At the DFT (LDA) level, a sheet of Tl2O (space group R-3m) (2 layers) shows a calculated energy band gap of 0.73 eV.